formula & space group & system & functional & atomic volume [Å³/atom] \\
\hline
VMn2Sn & Ama2 & - & MACE-MPA-0 (machine-learned potential) & 15.0 \\
HfN$_{2}$Ti & No. 59 & - & SevenNet-l3i5 (machine-learned potential) & 10.7 \\
Ga2AlAsSb2 & Imm2 & -2% biaxial strain in the (001) plane & PBE & 27.2 \\
AsBrInTl & No. 69 & biaxially strained by +3% in the (001) plane & PBE & 32.4 \\